Computed values

SiH₂OC(CH₃)(CHC(CH₃)(O)) surface species on Ru(101̄1)
functional: rev-vdW-DF2
remark: some starts fell apart, so it may be short-lived
minimum adsorbate–surface C–Ru distance: 2.16 Å
minimum adsorbate–surface O–Ru distance: 2.13 Å
minimum adsorbate–surface Si–Ru distance: 2.39 Å
minimum adsorbate–surface H–Ru distance: 1.76 Å
maximum C–C bond distance in the adsorbate: 1.52 Å
maximum C–O bond distance in the adsorbate: 1.41 Å